With r²SCAN+rVV10, we obtain for the Li3CuO3 (201) surface (space group P4_2/mnm, No. 136) a surface energy γ of 1.06 J/m^2. Calculations on the (110) surface of cubic SrTiO3 (space group Pm-3m) with r²SCAN+rVV10 yield a surface energy γ of 1.46 J/m^2. Calculations on the Mn3GaGe4 (001) surface (space group P-4n2, No. 118) with r2SCAN yield a surface energy γ of 1.03 J/m^2. With r2SCAN, we obtain for the YMoN2 (104) surface (space group Pnma, No. 62) a surface energy γ of 1.97 J/m^2. With r²SCAN+rVV10, we obtain for the Cs3SbSe3 (201) surface (space group P2_13, No. 198) a surface energy γ of 0.28 J/m^2. With r2SCAN, we obtain for the K16B8O21 (10-1) surface (space group P1, No. 1) a surface energy γ of 0.45 J/m^2. Calculations on the (0001) surface of K3Sc4Te8 (space group R-3m) with r²SCAN+rVV10 yield a surface energy γ of 0.18 J/m^2. Calculations on the (101) surface of ZrIn26 (space group I4/mmm) with PBEsol yield a surface energy γ of 0.44 J/m^2. With r²SCAN+rVV10, we obtain for the Sr4GeTe2 (130) surface (space group Pbam, No. 55) a surface energy γ of 0.61 J/m^2. With PBEsol, we obtain for the (21-31) surface of AgNbO3 (space group R3c) (remark: perhaps lowered by a distortion) a surface energy γ of 0.82 J/m^2. With r2SCAN, we obtain for the BeSiAs2 (210) surface (space group Pna2_1, No. 33) a surface energy γ of 0.94 J/m^2. With r2SCAN, we obtain for the (101) surface of BeIn2S4 (space group I-4) (remark: may be polar) a surface energy γ of 0.53 J/m^2.